Computed values

1. rock-salt LiBr(001) surface, 13.8 Å thick film: DFT-r2SCAN surface formation energy 0.16 J/m^2
2. CsVBr3(11-20) surface (space group P6_3/mmc), 14.9 Å thick film: DFT-PBE (remark: not the ground state; doubtful: it includes the strain energy of another functional's geometry) surface formation energy 0.16 J/m^2
3. C16 Al2Cu(100) surface, 12.0 Å thick film: DFT-PBEsol surface formation energy 1.55 J/m^2
4. Bi2NbVO8(100) surface (space group I-4m2), 7.4 Å thick film: LDA+U (remark: doubtful: it includes the strain energy of another functional's geometry) surface formation energy 0.51 J/m^2
5. LaNiSi2(001) surface (space group Cmcm), 4.1 Å thick film: DFT-PBE surface formation energy 1.32 J/m^2
6. Sc2InN3(001) surface (space group Immm), 9.6 Å thick film: DFT (LDA) (remark: doubtful: it includes the strain energy of another functional's geometry) surface formation energy 2.92 J/m^2
7. karrooite (MgTi2O5) (space group Cmcm), (001) surface, 5.1 Å thick film: rigid-ion Morse (force field) surface formation energy 1.44 J/m^2
8. ordered InTe0.5S0.5(110) surface (space group Pmn2_1), 7.8 Å thick film: DFT-PBEsol surface formation energy 0.24 J/m^2